Crystal	Symmetry	Functional	Magnetization M [μB/atom]
Sb2O3	Fd-3m	r²SCANh	0.00
BaLaAlO<sub>4</sub> (barium lanthanum aluminum oxide)	P2<sub>1</sub>2<sub>1</sub>2<sub>1</sub>, No. 19	r²SCAN+rVV10	0.00